Calculated properties

Crystal & Symmetry & System & Functional & Remark & Result \\
\hline
KSnAs & P63mc & on the lattice of KSnSb & DFT (PBEsol) & doubtful: the gap is so narrow that the bands may be inverted & directional harmonic mean hole mass ⟨1/m$_{h}$*⟩⁻¹ 0.342 m_0 \\
CuNCO & Cm, monoclinic & uniaxially strained by +3.6% along [010], zero transverse strain & DFT (PBEsol) & doubtful & directional harmonic mean hole mass ⟨1/m$_{h}$*⟩⁻¹ 2.663 m_0 \\
Ga$_{2}$B$_{3}$N$_{5}$ & Cm, monoclinic & under biaxial strain of -1.5% in the (010) plane & DFT (r2SCAN) & - & directional harmonic mean hole mass ⟨1/m$_{h}$*⟩⁻¹ 0.623 m_0; energy relative to the unstrained structure 8.566 meV atom⁻¹; average in-plane stress (tensile positive) -11.41 GPa \\
zircon-type LuVO$_{4}$ & - & -0.5% [110] uniaxial strain & DFT (r2SCAN) & doubtful & directional harmonic mean hole mass ⟨1/m$_{h}$*⟩⁻¹ 6.456 m_0 \\